First-principles data

| crystal | symmetry | theory | remark | E_mix (ref. HfZrS2Se2 and HfTiS2Se2, both Cm) [meV per atom] |
|---|---|---|---|---|
| Hf2ZrTiS4Se4 | P1 | LDA | doubtful: it includes the strain energy of another functional's geometry | 5.255 |